## K2RbIrH6 (Fm-3m)
r2SCAN results
highest phonon frequency at q = 0 for the cell used in the calculation: 2145 cm⁻¹